Computed values

- TaVN (P4/nmm): r2SCAN mean density of states in a window of roughly ±0.2 eV centred on E_F 0.424 states/eV per atom
- Pt2Si (I4/mmm), at 6 GPa: PBE mean density of states in a window of roughly ±0.2 eV centred on E_F 0.247 states/eV per atom, mean carrier speed at the Fermi energy 10.44 10⁵ m/s
- fluorite-type AuIn2, [110] axis strained uniaxially by -1%: PBEsol+D3(BJ) mean density of states in a window of roughly ±0.2 eV centred on E_F 0.347 states/eV per atom, mean carrier speed at the Fermi energy 11.39 10⁵ m/s
- alpha-ditantalum carbide (P-3m1), under 6 GPa: r2SCAN mean density of states in a window of roughly ±0.2 eV centred on E_F 0.215 states/eV per atom, mean carrier speed at the Fermi energy 5.025 10⁵ m/s, Drude plasma energy ħω_p averaged over directions 3.884 eV, Drude plasma frequency for light polarized in the basal plane 3.744 eV, bulk resistivity × MFP, directional mean 21.96 10⁻¹⁶ Ω m², in-plane ρ_0 × λ (⊥ c) 23.52 10⁻¹⁶ Ω m²
- L12 scandium trialuminide, under 2.5 GPa: r2SCAN mean density of states in a window of roughly ±0.2 eV centred on E_F 0.280 states/eV per atom, mean carrier speed at the Fermi energy 8.336 10⁵ m/s, Drude plasma energy ħω_p averaged over directions 5.980 eV, bulk resistivity × MFP, directional mean 13.05 10⁻¹⁶ Ω m²
- PdAuGaSb (P3m1): WC mean density of states in a window of roughly ±0.2 eV centred on E_F 0.341 states/eV per atom, mean carrier speed at the Fermi energy 8.338 10⁵ m/s
- TaVW2 (P4/mmm), in the TaNbW2 lattice: vdW-DF-cx mean density of states in a window of roughly ±0.2 eV centred on E_F 0.851 states/eV per atom, mean carrier speed at the Fermi energy 5.344 10⁵ m/s
- TiP (P63/mmc): PBE mean density of states in a window of roughly ±0.2 eV centred on E_F 0.763 states/eV per atom
- CaNi2P2 (I4/mmm), in the LaNi2P2 lattice: PBEsol mean density of states in a window of roughly ±0.2 eV centred on E_F 0.472 states/eV per atom
- Zr2CN (P-6m2): PBEsol mean density of states in a window of roughly ±0.2 eV centred on E_F 0.228 states/eV per atom
- NiAs-type titanium(II) sulfide: PBEsol mean density of states in a window of roughly ±0.2 eV centred on E_F 0.564 states/eV per atom, mean carrier speed at the Fermi energy 2.811 10⁵ m/s, G_VRH 104.5 GPa, Young's modulus (Voigt–Reuss–Hill average) 255.7 GPa, C11 225.1 GPa, C12 98.13 GPa
- CaSi2Ge2 (P-3m1): PBE+D3(BJ) mean density of states in a window of roughly ±0.2 eV centred on E_F 0.261 states/eV per atom